Computed values

Formula, Space group, Case, Theory, Remark, Highest optical phonon frequency at Γ [cm^-1]
CS14, R-3m, -, HSE06+D3(BJ), without LO-TO splitting, 1562
C18H16N2O4, P-1, under 3 GPa pressure, PET-OMat-S+D3(BJ) (machine-learned potential), without LO-TO splitting, 3203
carbon diselenide, P4_2/mnm, under 1.5 GPa pressure, rVV10, without LO-TO splitting, 1237
Nb-Fe-Au compound Nb5Fe4Au, P4/mmm, -, r²SCAN, doubtful; without LO-TO splitting, 235